Simulation summary

| crystal | symmetry | functional | net magnetization [μB per atom] |
|---|---|---|---|
| Ca3NF3 | Pm-3m | HSE06 | 0.00 |
| PbGe3S4 | Pm | r2SCAN | 0.00 |